Simulation summary

Task: estimate the HISS + transition-state theory with r2SCAN prefactors result for interstitial H in amorphous In-Zn oxide (In:Zn = 1:1) (162-atom sample no. 7) (remark: a learned potential made the glass; the activation energy is too high, to judge by measurements).
Answer: Arrhenius activation energy of the defect diffusivity (q = +1, 100–400 °C) 1.14 eV and log10 of the Arrhenius prefactor of the diffusivity in cm²/s for charge +1 between 100 and 400 °C -1.8

Task: estimate the LAK on r2SCAN geometries result for a Zn atom (bonded to 4 O; 3.22 Å from the defect) at interstitial H (charge -1; as H on metal; nearest metals Zn at 1.6 Å, Zn at 1.8 Å, Zn at 2.6 Å, Ga at 2.9 Å and Zn at 3.2 Å) in a-Ga-Zn-O (cation ratio Ga:Zn = 1:5) (remark: such values missed their lab check; a learned potential made the glass; usually not the lowest form at this charge).
Answer: QCC C_Q for Zn-67 -19.4 MHz